## TiSCl (space group Pmmn, No. 59)
rev-vdW-DF2 results
net moment: 0.00 μB/atom

## Li2YZn2As2 (space group R-3m, No. 166)
r2SCAN results
net moment: 0.00 μB/atom

## K4ZnP2 (space group R-3m, No. 166)
r2SCAN results
net moment: 0.00 μB/atom

## Ba2SrW2O9 (space group P-1, No. 2)
PBEsol results
net moment: 0.00 μB/atom

## Hf4N5 (space group I4/m, No. 87)
r2SCAN results
net moment: 0.00 μB/atom

## TaVH2 (space group P2/m, No. 10)
r2SCAN results
net moment: 0.00 μB/atom

## Mg4As2N (space group I4/mmm, No. 139)
r2SCAN results
net moment: 0.00 μB/atom

## BaHF (space group F-43m, No. 216)
r2SCAN results
net moment: 0.00 μB/atom

## CsAu2Zn2 (space group I4/mmm, No. 139)
r2SCAN+rVV10 results
net moment: 0.00 μB/atom

## Cd(NO3)Br (space group Cc)
r2SCAN+rVV10 results
net moment: 0.00 μB/atom

## LaBiNb2O8 (space group C2, No. 5)
r2SCAN results
net moment: 0.00 μB/atom

## LiPaP2 (space group I41/amd, No. 141)
r2SCAN+rVV10 results
net moment: 0.00 μB/atom

## SrSiP2 (space group I4/mcm)
HSE06+D3 results
net moment: 0.00 μB/atom

## BaTe2 (space group I4/mcm, No. 140)
rev-vdW-DF2 results
net moment: 0.00 μB/atom

## LaReSi (space group P4/nmm)
PBEsol results
net moment: 0.00 μB/atom

## NaSCN (space group Pnma)
r2SCAN results
net moment: 0.00 μB/atom

## GaAl (space group Cmc21)
r2SCAN results
net moment: 0.00 μB/atom

## Ti2P (space group P-62m, No. 189)
r2SCAN results
net moment: 0.00 μB/atom

## LiTeCl2 (space group R-3m, No. 166)
r2SCAN+D4 results
net moment: 0.00 μB/atom

## CsGeBrCl2 (space group Pna21, No. 33)
r2SCAN results
net moment: 0.00 μB/atom

## D0a TaNi3
r2SCAN results
net moment: 0.00 μB/atom

## K3WOHS4 (space group Pmn21)
r2SCAN+rVV10 results
net moment: 0.00 μB/atom

## NbMoOsPt (space group Pmm2)
LDA results
net moment: 0.00 μB/atom

## NaPtTl (space group F-43m, No. 216)
r2SCAN results
net moment: 0.00 μB/atom